DFT results

compound; system; method; remark; result
clean Si(100)-p(2×2) surface with asymmetric dimers; "surface Si atom (bonded to 3 Si, and to Ti of the adsorbate; 0.1 Å below the adsorbate-free surface's top heavy atom; one of 2 alike) beside reacted TiBr4 (split into Br3Ti (on Si) and Br (on Si)), θ = 0.85 nm⁻²"; HSE06 ΔSCF on r2SCAN+rVV10 geometries; "its lab check passed, but had no case like this; other products may be lower"; "core-level Si 2p3/2 binding energy (from the vacuum level of the adsorbate-free surface, calibrated to one measured line) 104.17 eV; core-level Si 2p3/2 binding-energy shift (relative to the substrate's own line) -0.12 eV"
wurtzite ZnO with Mg on 33.3% of the cation sites; (0001) film at 0% biaxial strain, one quasi-random Zn32Mg16O48 cell; r2SCAN; not checked against measurements; "lattice constant a 3.247 Å; lattice constant c 5.173 Å"